DFT results

Compound  Symmetry  Case  Method  Remark  Surface energy [J/m2]
PtPdGeSi  P2₁/m  (0 0 1) surface plane, film thickness 6.1 Å  PET-MAD-S 1.6 (machine-learned potential)  -  1.07
GaAlNAs  P3m1  (112̄0) surface plane, film thickness 3.6 Å  DFT (PBE)  -  0.07
Ga2NAs  P3m1  (11-20) surface, 5.4 Å film  PET-OMat-S (machine-learned potential)  -  0.28
titanium silicide (TiSi)  Cmmm  (0 1 0) surface plane, film thickness 8.3 Å  DFT (PBEsol)  -  1.39
intermetallic PtCu₄  R3̄m  (101̄1) surface plane, film thickness 6.8 Å  r2SCAN meta-GGA  doubtful: it includes the strain energy of another functional's geometry  1.77
intermetallic PdAuCu₂Sn₂  I4mm  (1 0 0) surface plane, film thickness 4.0 Å  DFT (PBE)  -  0.84
Ge2Sb2Te5  Cm  (010) surface, 12.0 Å film  DFT (PBEsol)  -  0.21
osbornite (TiN)  -  (0 0 1) surface plane, film thickness 4.2 Å  RPBE  doubtful: it includes the strain energy of another functional's geometry  1.20
Fe5CoNi2  Cmm2  (010) surface, 9.6 Å film  DFT (PBEsol)  -  2.68
FeCo2  P-3m1  (0001) surface, 6.2 Å film  DFT-LDA  doubtful: it includes the strain energy of another functional's geometry  3.26
Zr₂Si₃Ge  C2  (1 0 0) surface plane, film thickness 9.0 Å  DFT-LDA  doubtful: it includes the strain energy of another functional's geometry  1.78
gallium aluminum oxide (GaAlO₃)  R3m  (112̄0) surface plane, film thickness 7.7 Å  MACE-MPA-0 (machine-learned potential)  -  1.27
theta-Al₂Cu  -  (1 0 0) surface plane, film thickness 8.9 Å  DFT-LDA  -  1.61
Ga2SeS  Pmn21  (110) surface, 10.4 Å film  DFT (PBEsol)  -  0.52
InAlSb2  R3m  (11-20) surface, 9.1 Å film  SCAN  doubtful: it includes the strain energy of another functional's geometry  0.53
intermetallic W₃Mo  P2₁/m  (0 1 0) surface plane, film thickness 4.4 Å  DFT (PBEsol)  -  3.31
reidite (ZrSiO₄)  I4₁/a  (0 0 1) surface plane, film thickness 5.3 Å  DFT-LDA  doubtful: it includes the strain energy of another functional's geometry  1.36
cobalt aluminum oxide (CoAlO₃)  R3̄  (0001) surface plane, film thickness 8.6 Å  SCAN  doubtful: it includes the strain energy of another functional's geometry  1.91
GeSc₂SeTe₃  Imm2  (0 1 0) surface plane, film thickness 8.8 Å  DFT (PBEsol)  doubtful: it includes the strain energy of another functional's geometry  0.42
Ca₂Si₂As₃Br₃  Cm  (0 1 0) surface plane, film thickness 8.2 Å  DFT (PBEsol)  -  0.12
GeCSi₄  P1̄  (1 1 0) surface plane, film thickness 13.8 Å  r2SCAN meta-GGA  -  2.09
BaMg2Sb2  P-3m1  (10-11) surface, 7.4 Å film  PET-OMat-S (machine-learned potential)  -  0.58
magnesium cadmium sulfide (Mg₄CdS₅)  R3m  (112̄0) surface plane, film thickness 8.1 Å  MACE-MPA-0 (machine-learned potential)  -  0.50
titanium platinum silicide (TiPtSi₂)  Pmn2₁  (1 0 0) surface plane, film thickness 4.0 Å  optB88-vdW  doubtful: it includes the strain energy of another functional's geometry  1.23